Computed values

v2-sregTM run on InAg3 (space group #194), Sn_In defect, 1 of 6 replaced finished: density of states within about 0.4 eV of the Fermi level = 0.314 states/eV per atom
PET-OMat-S (machine-learned potential) run on Pd2Eu5 (space group #15) finished: lowest optical phonon at the zone centre (negative if imaginary) = 33.90 cm⁻¹
PET-OMat-S (machine-learned potential) run on In3Pd3Mg (space group #166), Ag_In defect, 1 of 12 replaced finished: substitution energy = 0.28 eV
EAM (force field) run on AlCo8 (space group #139) finished: volume = 11.7 Å³ per atom